Simulation summary

CoAl11 (P-3m1), neutral B interstitial, 48-atom cell; hybrid DFT (HSE06); DOS near E_F (about ±0.4 eV) 0.353 states/eV per atom; spin polarisation in the vicinity of the Fermi level -7.16 %; largest local magnetic moment (spin contribution) 1.437 μ_B
Pt6AuCu5 (Immm, no. 71); GAM; DOS near E_F (about ±0.4 eV) 0.958 states/eV per atom
Y10Ga3As3 (P-62m, no. 189); r2SCAN-L; DOS near E_F (about ±0.4 eV) 0.671 states/eV per atom
Cu2SiSe3 (Imm2, no. 44), chlorine dopant on a selenium site (Cl_Se) (next to 3 Cu and 1 Si), 1 out of 15; DFT (r2SCAN); DOS near E_F (about ±0.4 eV) 0.110 states/eV per atom
Mn6Co5Pt (Immm, no. 71), neutral manganese-site vacancy (V_Mn) (next to 7 Co, 6 Mn and 1 Pt), 24-site supercell; DFT (r2SCAN); DOS near E_F (about ±0.4 eV) 0.710 states/eV per atom; spin polarisation in the vicinity of the Fermi level 10.37 %; total magnetic moment per cell 54.57 μ_B; largest local magnetic moment (spin contribution) 3.491 μ_B
B2 NiAl (Pm-3m, no. 221), magnesium dopant on a nickel site (Mg_Ni), 1 out of 16; hybrid DFT (HSE06); DOS near E_F (about ±0.4 eV) 0.299 states/eV per atom
Ta5Ga2C3 (R-3m, no. 166), silicon dopant on a gallium site (Si_Ga), 1 out of 8; OFR2; DOS near E_F (about ±0.4 eV) 0.294 states/eV per atom
RuPtNi2Si8 (P-1), neutral Ni vacancy, 36-atom cell; DFT (r2SCAN); DOS near E_F (about ±0.4 eV) 0.258 states/eV per atom
RhPt8 (I4/mmm), Pd substituting for Pt (next to 11 Pt and 1 Rh), 1 in 24; DFT (r2SCAN); DOS near E_F (about ±0.4 eV) 1.542 states/eV per atom
UNi4Zn (F-43m), neutral Ni vacancy, 24-atom cell; MS1; DOS near E_F (about ±0.4 eV) 1.200 states/eV per atom
Hf6Zr2CN7 (Pmmm), neutral Zr vacancy (next to 2 C and 4 N), 32-atom cell; DFT (LDA); DOS near E_F (about ±0.4 eV) 0.239 states/eV per atom
Hf2IrSi2 (C2/m, no. 12), zinc dopant on a silicon site (Zn_Si), 1 out of 12; SOGGA; DOS near E_F (about ±0.4 eV) 0.347 states/eV per atom
YCu6O8 (Fm-3m, no. 225), nitrogen dopant on an oxygen site (N_O), 1 out of 32; DFT (r2SCAN); DOS near E_F (about ±0.4 eV) 0.434 states/eV per atom
W2Rh3Co3 (P-6m2), neutral W vacancy (site 2 of 2), 24-atom cell; hybrid DFT (HSE06); DOS near E_F (about ±0.4 eV) 0.372 states/eV per atom; spin polarisation in the vicinity of the Fermi level 0.43 %; total magnetic moment per cell 14.24 μ_B; largest local magnetic moment (spin contribution) 2.061 μ_B
La2Pt2Ge3 (P21/m, no. 11), yttrium dopant on a lanthanum site (Y_La) (9-fold site), 1 out of 8; optB86b-vdW; DOS near E_F (about ±0.4 eV) 0.430 states/eV per atom
rock-salt HgPo; PBEsol+SOC; DOS near E_F (about ±0.4 eV) 0.528 states/eV per atom
Al3TeSe3 (Pm); r2SCAN+D3(BJ); DOS near E_F (about ±0.4 eV) 0.179 states/eV per atom
skutterudite BaFe4Sb12; HSEsol; DOS near E_F (about ±0.4 eV) 0.242 states/eV per atom; spin polarisation in the vicinity of the Fermi level -54.33 %; largest local magnetic moment (spin contribution) 1.099 μ_B
YAg2Al2 (Cmme, no. 67); DFT (PBEsol); DOS near E_F (about ±0.4 eV) 0.506 states/eV per atom
Ti10PdSb5 (C2); OFR2; DOS near E_F (about ±0.4 eV) 0.932 states/eV per atom
WIr2Rh (Amm2, no. 38), neutral rhodium antisite on the tungsten site (Rh_W) (site 2 of 2), 32-site supercell; hybrid DFT (HSE06); DOS near E_F (about ±0.4 eV) 0.575 states/eV per atom
LaPtAuAl5 (Imm2, no. 44); DFT (PBEsol); DOS near E_F (about ±0.4 eV) 0.317 states/eV per atom
Ag2SnAsSe4 (P1), neutral Se vacancy (next to 3 Ag, 2 As and 1 Sn), 32-atom cell; OFR2; DOS near E_F (about ±0.4 eV) 0.284 states/eV per atom
δ-WN (P-6m2, no. 187), fluorine dopant on a nitrogen site (F_N), x_F = 5.56%; DFT (r2SCAN); DOS near E_F (about ±0.4 eV) 0.427 states/eV per atom
VMoIr10 (Imm2, no. 44); rSCAN; DOS near E_F (about ±0.4 eV) 0.826 states/eV per atom
Au5Ag5Sn2 (C2/m, no. 12); HSE12s; DOS near E_F (about ±0.4 eV) 0.237 states/eV per atom
Hf2Nb2WC5 (R3m, no. 160), neutral niobium-site vacancy (V_Nb) (site 1 of 2), 40-site supercell; DFT (r2SCAN); DOS near E_F (about ±0.4 eV) 0.200 states/eV per atom
Ga3AlN2Sb2 (P1, no. 1), neutral antimony-site vacancy (V_Sb) (next to 2 Al, 2 Ga and 4 Sb), 32-site supercell; hybrid DFT (HSE06); DOS near E_F (about ±0.4 eV) 0.138 states/eV per atom
Rh3Cu (P-6m2); DFT (r2SCAN); DOS near E_F (about ±0.4 eV) 1.424 states/eV per atom
C14 TiCr2 (P63/mmc, no. 194), platinum dopant on a chromium site (Pt_Cr) (6-fold site), 1 out of 24; DFT (PBEsol); DOS near E_F (about ±0.4 eV) 0.813 states/eV per atom
modified-fluorite RuO2, vanadium dopant on a ruthenium site, 1 out of 8; DFT (r2SCAN); DOS near E_F (about ±0.4 eV) 0.594 states/eV per atom
NbRu3Al2 (P4/mmm, no. 123), zinc dopant on an aluminum site (Zn_Al), 1 out of 8; hybrid DFT (HSE06); DOS near E_F (about ±0.4 eV) 0.297 states/eV per atom